[r²SCAN] Co5Pt2Cu in P3m1 (remark: doubtful: it includes the strain energy of another functional's geometry): formation energy from the elements = 0.03 eV atom⁻¹
[MACE-MPA-0 (machine-learned potential)] magnesium cadmium zinc oxide MgCdZn₂O₄ in I4/mmm: formation energy from the elements = -1.65 eV atom⁻¹
[vdW-DF-C09] Cd₂SO in P4/mmm: formation energy from the elements = -0.82 eV atom⁻¹
[PET-OMAD-S (machine-learned potential)] Mg₄SSe₂Te in Amm2: formation energy from the elements = -1.14 eV atom⁻¹